Computed values

Within r2SCAN, Ba$_4$PdAu (space group P4/mmm) is found to have a states at the Fermi level of 0.63 per eV per atom. Within r2SCAN, MgPd$_{15}$Sb$_4$ (space group P4/mmm) is found to have a states at the Fermi level of 0.41 per eV per atom. Ca2Au2Sn (space group P4/mbm) was studied in r2SCAN, where its states at the Fermi level equals 0.35 per eV per atom. Within r2SCAN, Zr$_2$Pd$_3$Au$_3$ (space group R32) is found to have a states at the Fermi level of 0.36 per eV per atom. Within r2SCAN, Sr4AgZn3 (space group Pmm2) is found to have a states at the Fermi level of 0.78 per eV per atom. Within r2SCAN, La$_2$MnAgC (space group P4/mmm) is found to have a states at the Fermi level of 0.66 per eV per atom. La$_2$SnGe (space group P2$_1$/m) was studied in r2SCAN, where its states at the Fermi level equals 0.72 per eV per atom. VWCr (space group I4mm) was studied in r2SCAN, where its states at the Fermi level equals 0.41 per eV per atom. Ti$_4$C$_2$O (space group C2/m) was studied in r2SCAN, where its states at the Fermi level equals 0.41 per eV per atom. Within r2SCAN, LaCrSi$_2$ (space group Cmcm) is found to have a states at the Fermi level of 0.37 per eV per atom. CaYRh$_2$As$_2$ (space group P$\bar{3}$m1) was studied in r2SCAN, where its states at the Fermi level equals 0.87 per eV per atom. Within r2SCAN, Pd$_2$Pt$_5$Sb (space group Pbam) is found to have a states at the Fermi level of 0.78 per eV per atom. Within r2SCAN, LaAu$_2$Zn$_3$ (space group P6/mmm) is found to have a states at the Fermi level of 0.52 per eV per atom. Sr$_3$Pt$_4$Ge$_2$ (space group C2/m) was studied in r2SCAN, where its states at the Fermi level equals 0.38 per eV per atom. FeOs2Be3 (space group P63/mmc) was studied in r2SCAN, where its states at the Fermi level equals 0.67 per eV per atom. Hf2Mn4Al3C3 (space group C2/c) was studied in r2SCAN, where its states at the Fermi level equals 0.39 per eV per atom.